r2SCAN+rVV10 gives CaCsI3 (P63/mmc) an E_form of -1.8 eV atom⁻¹.